First-principles data

Q: What does hybrid DFT (HSE06) give for the nitrogen interstitial in antiferroelectric lead zirconium oxide (remark: the guest may have taken a host atom's site)?
A: The distance from the N atom to its nearest neighbour, Zr (charge -3) is 2.09 Å.